MgHf$_{2}$Pt$_{4}$Zn (R$\bar{3}$m), uniaxial [0001] strain of +1.2%; r2SCAN meta-GGA; electronic density of states near the Fermi level (within about 0.2 eV) 0.464 states/eV per atom; E$_{strain}$ 1.080 meV atom⁻¹; longitudinal stress in uniaxial tension (+) or compression (−) 1.590 GPa
YAgGa (C2/m); BEEF-vdW; electronic density of states near the Fermi level (within about 0.2 eV) 0.575 states/eV per atom